First-principles data

At the r2SCAN shifted to the HSE06 gap level, K5NpO5 (C2, no. 5) shows a 589 nm refractive index along an indicatrix axis inclined at 9° to a of 1.78, a refractive index at 589 nm nearly normal to the ab plane of 1.82 and a refractive index n along [010] at λ = 589 nm of 1.94.

At the r2SCAN shifted to the HSE06 gap level, Hf2N2O (P1, no. 1) shows a refractive index n for 589 nm light polarised at 14° to the c axis of 2.57, a 589 nm refractive index along an indicatrix axis inclined at 19° to a of 2.58 and a real part of the refractive index at 589 nm with the electric field 47° off the b axis of 2.59.

At the r2SCAN+rVV10 shifted to the HSE06 gap level, NaBa3TaS6 (R-3c) shows an ordinary refractive index at 589 nm of 2.94 and a refractive index n_c at 589 nm of 2.80.

According to r2SCAN+rVV10 shifted to the HSE06 gap, AsBa3ClO (P2_1/m, no. 11) has a refractive index n for 589 nm light polarised at 32° to the c axis of 2.40, a 589 nm refractive index along an indicatrix axis inclined at 41° to a of 2.58 and a refractive index n along [010] at λ = 589 nm of 2.89.

At the r2SCAN+rVV10 shifted to the HSE06 gap level, AgAs5Ba8 (I-4, no. 82) shows an ordinary refractive index at 589 nm of 3.79 and a refractive index n_c at 589 nm of 3.42.

At the r2SCAN+rVV10 shifted to the HSE06 gap level, C16H20N6O8Zn (P-1, no. 2) shows a 589 nm refractive index along an indicatrix axis inclined at 33° to a of 1.56, a refractive index n for 589 nm light polarised at 48° to the c axis of 2.02 and a refractive index n for 589 nm light polarised at 53° to the c axis of 2.09.

At the r2SCAN shifted to the HSE06 gap level, As2Cs2In2O7 (Imm2, no. 44) shows a refractive index along the a axis at 589 nm of 1.75, a refractive index n along [010] at λ = 589 nm of 1.72 and a refractive index n_c at 589 nm of 1.77.

At the r2SCAN+U shifted to the HSE06 gap level, K2Mo2NiO8 (Cmce, no. 64) shows a refractive index along the a axis at 589 nm of 1.88, a refractive index n along [010] at λ = 589 nm of 1.89 and a refractive index n_c at 589 nm of 1.90.

According to r2SCAN+U shifted to the HSE06 gap, Ba2VO4 (I4/mmm) has an ordinary refractive index at 589 nm of 2.12 and a refractive index n_c at 589 nm of 2.27.

At the r2SCAN+rVV10 shifted to the HSE06 gap level, KBa2PaSe5 (Immm) shows a refractive index along the a axis at 589 nm of 2.63, a refractive index n along [010] at λ = 589 nm of 2.60 and a refractive index n_c at 589 nm of 2.65.

According to r2SCAN+U+rVV10 shifted to the HSE06 gap, Br6CrIn2Sn (P-1, no. 2) has a 589 nm refractive index along an indicatrix axis inclined at 33° to a of 2.28, a refractive index n for 589 nm light polarised at 23° to the c axis of 2.35 and a real part of the refractive index at 589 nm with the electric field 9° off the b axis of 2.39.

According to r2SCAN+rVV10 shifted to the HSE06 gap, C10H20N6NiO8S2 (P-1, no. 2) has a real part of the refractive index at 589 nm with the electric field 43° off the b axis of 1.56, a 589 nm refractive index along an indicatrix axis inclined at 30° to a of 1.75 and a refractive index n for 589 nm light polarised at 44° to the c axis of 1.87.

According to r2SCAN+rVV10 shifted to the HSE06 gap, CaCuTe3Y (Cmcm, no. 63) has a refractive index along the a axis at 589 nm of 3.32, a refractive index n along [010] at λ = 589 nm of 3.40 and a refractive index n_c at 589 nm of 3.41.

According to r2SCAN+rVV10 shifted to the HSE06 gap, C19H14FNO2 (P-1, no. 2) has a real part of the refractive index at 589 nm with the electric field 49° off the b axis of 1.71, an index of refraction at 589 nm along another principal axis inclined at 49° to b of 1.85 and a 589 nm refractive index along an indicatrix axis inclined at 28° to a of 2.21.

At the r2SCAN+rVV10 shifted to the HSE06 gap level, KCaBeBr5 (C2/c) shows a refractive index nearly perpendicular to (100) at a wavelength of 589 nm of 1.75, a refractive index n for 589 nm light polarised at 4° to the c axis of 1.77 and a refractive index n along [010] at λ = 589 nm of 1.77.

According to r2SCAN shifted to the HSE06 gap, BaCa2Mo2O12Sr3 (R3m, no. 160) has an ordinary refractive index at 589 nm of 2.19 and a refractive index n_c at 589 nm of 2.18.